Simulation summary

r2SCAN with HSE06's shift run on amorphous Bi19.8Ba18Pb7.2O55 (remark: a learned potential made the glass) finished: calculated Tauc gap = 3.021 eV, refractive index at 633 nm = 2.140
r2SCAN with HSE06's shift run on amorphous La18.4Hf12Al7.1O62.4 (remark: a learned potential made the glass) finished: calculated Tauc gap = 5.489 eV, refractive index at 633 nm = 1.997